Simulation summary

At the PBEsol ΔSCF on r2SCAN+rVV10 geometries level, a C atom (in a molecule with no bond to the surface; bonded to 3 H and C; one of 3 alike) of intact adsorbed tBuNHNH2 on (101) surface of α-cristobalite SiO2 with a single-silanol density of 4.9 nm⁻² (surface coverage 0.61 nm⁻²) (remark: its lab check passed, but had no case like this) shows a C 1s core-level binding energy (CLBE, from the surface's pre-adsorption vacuum level, aligned to one measured peak) of 290.79 eV.